Simulation summary

Rb5Zr4F21 (P21), (10-1) surface by r²SCAN+rVV10 (remark: perhaps lowered by a distortion) → surface energy σ 0.35 J m-2
SrP₂O₆ (P2₁), (001) slab by r²SCAN+rVV10 → surface energy σ 0.56 J m-2
Ba₃Sn₄Ge₂ (P-3m1), (01-12) slab by r2SCAN → surface energy σ 0.57 J m-2
Be₁₉N₁₂S (P6₃/mmc), (10-10) slab by r2SCAN → surface energy σ 1.80 J m-2
NaFeO₂ (R32), (10-14) slab by r2SCAN (remark: perhaps lowered by a distortion) → surface energy σ 0.83 J m-2
ThMnCoSn₂ (P4/nmm), (100) slab by r2SCAN → surface energy σ 1.14 J m-2
LiZr₂Co₄Pd₂In₃ (Immm), (010) slab by r2SCAN → surface energy σ 1.43 J m-2
Ca2MnAl3 (C2), (20-3) surface by r2SCAN → surface energy σ 1.05 J m-2
HTB-FeF₃, (100) slab by r²SCAN+U → surface energy σ 0.51 J m-2
Nb2W3Mo4 (P-3m1), (01-16) surface by r2SCAN → surface energy σ 3.30 J m-2
Ba₃Ta₄O₁₂ (P4/mmm), (101) slab by r2SCAN → surface energy σ 1.26 J m-2
Th₂HfO₆ (P2/c), (21-1) slab by r2SCAN → surface energy σ 1.03 J m-2
AlPO4 (P-43m), (210) surface by r2SCAN (remark: may be polar) → surface energy σ 1.99 J m-2
TiMnH (P4/mmm), (001) slab by r2SCAN → surface energy σ 1.69 J m-2
MnFeGe (P-3m1), (10-12) slab by r2SCAN → surface energy σ 1.30 J m-2
WFe₂ (P6₃/mmc), (11-22) slab by r2SCAN → surface energy σ 2.87 J m-2
CaNi₃GeO₈ (R-3m), (0001) slab by r2SCAN → surface energy σ 0.79 J m-2
TiVN₂ (Fd-3m), (210) slab by r2SCAN → surface energy σ 2.04 J m-2
MgV3Si2O8 (Cmcm), (201) surface by r²SCAN+U → surface energy σ 1.68 J m-2
cubic BAs (F-43m), (331) slab by r2SCAN (remark: may be polar) → surface energy σ 1.90 J m-2
TiCrMnC (P4/nmm), (110) slab by PBEsol → surface energy σ 2.45 J m-2
Na4Ba8IBr3O24 (Pm-3m), (310) surface by r2SCAN → surface energy σ 0.95 J m-2
LaTh₃Cr₈Si₈ (P4/mmm), (113) slab by r2SCAN → surface energy σ 1.58 J m-2
Rb₂SiP₂ (Ibam), (130) slab by r2SCAN → surface energy σ 0.22 J m-2